InO (indium monoxide) in I4/mmm, #139 by rSCAN => mean atomic volume 18 Å³ per atom